Calculated properties

Calculations on CdHg₂ZnTe₄ in R3m with DFT-HSE06 yield an electronic DOS in a window of about ±0.2 eV centered on the Fermi energy of 0.381 states/eV per atom.
With v2-sregTM, we obtain for RuCo₅Cu₂ in P-6m2 an electronic DOS in a window of about ±0.2 eV centered on the Fermi energy of 0.909 states/eV per atom, a near-E_F spin polarization of -46.90 % and a highest spin moment of any atom of 1.707 Bohr magnetons.
Calculations on L12 TiPt₃ in Pm-3m (-1% axial strain in the [110] direction) with DFT-HSE06 (remark: doubtful) yield an electronic DOS in a window of about ±0.2 eV centered on the Fermi energy of 0.220 states/eV per atom and a ⟨v_F⟩ of 3.533 10⁵ m/s.
Calculations on B2 IrAl in Pm-3m (at 8 GPa) with DFT-r2SCAN yield an electronic DOS in a window of about ±0.2 eV centered on the Fermi energy of 0.228 states/eV per atom and a ⟨v_F⟩ of 4.948 10⁵ m/s.